Crystal  Theory  Remark  Result
ZrRh$_{3}$ (111) on top of Ta$_{2}$O$_{5}$ (100)  r2SCAN+rVV10 with HSE06 band edges  this method failed a lab check: a barrier's change between two metals on one substrate  E$_{c}$ − E$_{F}$ at the interface 1.01 eV; E$_{F}$ − E$_{v}$ at the interface 3.68 eV
P42/mnm MgF2(110) on Fm-3m NbN(100)  r2SCAN+rVV10  an idealized interface; this method failed its lab check  inverse interfacial capacitance density at fixed ionic positions -1.7 m²/F; additional equivalent oxide thickness (EOT) with clamped ions -0.6 angstrom
I4/mmm KAgO(101) on Cm ScAl3N4(010) [wurtzite (11-20)]  r2SCAN+rVV10 with HSE06 band edges  -  valence band offset (KAgO relative to ScAl$_{3}$N$_{4}$) -0.23 eV; conduction band offset (KAgO relative to ScAl$_{3}$N$_{4}$) -2.31 eV
TaO$_{2}$ (110)/trigonal La$_{2}$O$_{3}$ (01-11)  r2SCAN+rVV10  this method failed a lab check: work of separation  work of separation W$_{sep}$ 2.08 J m⁻²
Er5Ga3 on 4H-SiC(0001)  r2SCAN with HSE06 band edges  this method failed its lab check; 4f levels left out  E$_{c}$ − E$_{F}$ at the interface 0.94 eV; E$_{F}$ − E$_{v}$ at the interface 2.19 eV
Pca21 ZrO2(110) on Fm-3m Pd(111)  r2SCAN+rVV10  an idealized interface; this method failed its lab check  inverse interface capacitance (electronic and ionic response) 0.7 m²/F; excess equivalent oxide thickness Δt$_{eq}$ with ions relaxed in the field 0.2 angstrom
Im-3m Na(111) on Pmn21 AgCu2PS4(110)  r2SCAN+rVV10  this method failed a lab check: work of separation  work of separation W$_{sep}$ 0.98 J m⁻²
InAlP (In content 81.25%)–InGaP (In content 87.5%) heterointerface on InP(001)  HSE06 + spin-orbit coupling  -  conduction band offset (In$_{0.875}$Ga$_{0.125}$P relative to In$_{0.8125}$Al$_{0.1875}$P) -0.243 eV; valence band offset (In$_{0.8125}$Al$_{0.1875}$P relative to In$_{0.875}$Ga$_{0.125}$P) -0.087 eV; calculated band gap E$_{g}$ of In$_{0.8125}$Al$_{0.1875}$P 1.676 eV; calculated band gap E$_{g}$ of In$_{0.875}$Ga$_{0.125}$P 1.345 eV